At the DFT-r2SCAN level, Y2Mo2Si2C (C2/m) shows a C11 of 267 GPa, a C12 of 126 GPa, a C13 of 80.9 GPa, a C22 of 195 GPa, a C23 of 97.9 GPa and a C33 of 248 GPa. According to DFT-r2SCAN, PtCoCuS4 (Imma) has a C11 of 197 GPa, a C12 of 72.5 GPa, a C13 of 81.6 GPa, a C22 of 201 GPa, a C23 of 87.5 GPa and a C33 of 191 GPa. At the DFT-r2SCAN level, Mg2CuAuAs2 (Pm) shows a C11 of 132 GPa, a C12 of 68.1 GPa, a C13 of 56.3 GPa, a C22 of 130 GPa, a C23 of 56.1 GPa and a C33 of 148 GPa. According to r²SCAN+U, VMn2Sr3O9 (P2/c) has a C46 of 33.2 GPa. According to DFT-r2SCAN, Mg5NbRh6 (Cmmm) has a C11 of 245 GPa, a C12 of 86.3 GPa, a C13 of 99.5 GPa, a C22 of 242 GPa, a C23 of 98.1 GPa and a C33 of 220 GPa. According to DFT-r2SCAN, AlGaAuNb (Pmmm) has a C44 of 104 GPa, a C55 of 51.8 GPa and a C66 of 72.5 GPa. According to r²SCAN+U, Mn2YCaO6 (Pmc21) has a C11 of 272 GPa, a C12 of 151 GPa, a C13 of 148 GPa, a C22 of 286 GPa, a C23 of 126 GPa and a C33 of 265 GPa. According to DFT-r2SCAN, Sr2PtCuP2 (P-6m2) has a C11 of 173 GPa, a C12 of 76.4 GPa, a C13 of 37.8 GPa, a C33 of 119 GPa and a C44 of 38.7 GPa. According to DFT-r2SCAN, RuBa2OF6 (Cc) has a C11 of 107 GPa, a C12 of 40.1 GPa, a C13 of 57.2 GPa, a C22 of 86.2 GPa, a C23 of 42.1 GPa and a C33 of 148 GPa. At the DFT-r2SCAN level, GaNbTaC (P-3m1) shows a C11 of 336 GPa, a C12 of 105 GPa, a C13 of 151 GPa, a C33 of 312 GPa, a C44 of 148 GPa and a C14 of 0.2 GPa. According to DFT-r2SCAN, orthorhombic AlPdTb has a C44 of 61.1 GPa, a C55 of 22.9 GPa and a C66 of 30.4 GPa. According to DFT-r2SCAN, NbO-type WN has a C11 of 843 GPa, a C12 of 140 GPa and a C44 of 192 GPa. At the DFT-r2SCAN level, BaCa6V4O17 (R-3m) shows a C11 of 155 GPa, a C12 of 80.0 GPa, a C13 of 57.6 GPa, a C33 of 124 GPa, a C44 of 38.9 GPa and a C14 of -5.5 GPa. At the DFT-r2SCAN level, TaAlBa2O6 (Fm-3m) shows a C11 of 270 GPa, a C12 of 133 GPa and a C44 of 141 GPa. According to DFT-r2SCAN, SnPtTi6 (Pm-3) has a C11 of 252 GPa, a C12 of 86.6 GPa and a C44 of 61.2 GPa. At the DFT-r2SCAN level, Ni2Sr (C2/m) shows a C44 of 19.1 GPa, a C55 of 31.2 GPa, a C66 of 28.6 GPa, a C15 of -11.0 GPa, a C25 of 11.0 GPa and a C35 of 17.7 GPa. According to r²SCAN+rVV10, Sn2P2Se6 (P21/c) has a C44 of 23.3 GPa, a C55 of 19.1 GPa, a C66 of 16.1 GPa, a C15 of -4.7 GPa, a C25 of -1.9 GPa and a C35 of 4.8 GPa. According to DFT-r2SCAN, Al6CuRh5 (Immm) has a C11 of 345 GPa, a C12 of 149 GPa, a C13 of 100 GPa, a C22 of 312 GPa, a C23 of 146 GPa and a C33 of 342 GPa. At the DFT-r2SCAN level, Sc2Pd2Ga3Al (Cm) shows a C44 of 87.0 GPa, a C55 of 68.8 GPa, a C66 of 40.9 GPa, a C15 of -1.4 GPa, a C25 of 2.8 GPa and a C35 of 1.1 GPa. According to DFT-r2SCAN, RhScGe (P-62m) has a C11 of 262 GPa, a C12 of 101 GPa, a C13 of 109 GPa, a C33 of 225 GPa and a C44 of 84.8 GPa. According to DFT-r2SCAN, SnCoNb (F-43m) has a C11 of 318 GPa, a C12 of 94.9 GPa and a C44 of 71.6 GPa. At the DFT-r2SCAN level, In5Rh4Ni (P4/mmm) shows a C11 of 223 GPa, a C12 of 122 GPa, a C13 of 147 GPa, a C33 of 198 GPa, a C44 of 83.6 GPa and a C66 of 80.2 GPa. At the DFT-r2SCAN level, Ca2LaNbO6 (Pc) shows a C46 of -5.5 GPa. According to DFT-r2SCAN, ZrCuAgSe3 (P21/m) has a C44 of 11.6 GPa, a C55 of 27.0 GPa, a C66 of 6.7 GPa, a C15 of -2.5 GPa, a C25 of -6.3 GPa and a C35 of 5.1 GPa.